When an extra La atom in amorphous silicon oxycarbide with 9% C and no H (charge 0, mean over cells' lowest sites) is calculated with r²SCAN+rVV10 on r²SCAN geometries (remark: not checked against measurements; the glass is a bond-switching model), the solution energy (against bulk La) is -0.90 eV and the solution energy (against a free La atom) is -5.12 eV.